1. TaYO$_4$ (space group P$\bar{4}$m2), external pressure of 9 GPa: HSE06@PBE computed band gap 4.35 eV; vs expt.: TaYO4 (phase not stated) at ambient pressure: optical gap = 5.0 eV (luminescence excitation spectrum)